First-principles data

LDA on r2SCAN+rVV10 geometries predicts that a free-standing (011) film of 4 cation layers cut from polar orthorhombic (Pmn21) HfO2 (indexed on a 3.4 × 5.1 × 3.8 Å cell, bare, faces named by its polarization as cut) (remark: not checked against measurements; the film left that phase as it relaxed, and what it became depends on the search) has a surface excess energy per unit area relative to the parent crystal, averaged over both sides of 1.200 J m⁻², an excess energy over the monoclinic bulk crystal (space group P21/c) of 507.6 meV per cation and a vacuum-level shift on going from the negatively to the positively polarised face of 0.00 eV.